Q: What does r2SCAN give for Al2Ga2Ba in P4/nmm, no. 129?
A: The reflectivity at 450 nm is 63 %, the reflectivity at 550 nm is 59 %, the reflectivity at 633 nm is 56 % and the reflectivity at 650 nm is 55 %.

Q: What does r2SCAN give for InPt2Ho in P63/mmc, no. 194?
A: The reflectivity at 450 nm is 45 %, the reflectivity at 550 nm is 49 %, the reflectivity at 633 nm is 56 % and the reflectivity at 650 nm is 57 %.

Task: estimate the r2SCAN result for Y5Ag2Ga2 in Cmce.
Answer: reflectivity at 450 nm 44 %, reflectivity at 550 nm 51 %, reflectivity at 633 nm 54 % and reflectivity at 650 nm 55 %

Task: estimate the r2SCAN result for YbOs2Al10 in Cmcm.
Answer: reflectivity at 450 nm 58 %, reflectivity at 550 nm 55 %, reflectivity at 633 nm 52 % and reflectivity at 650 nm 52 %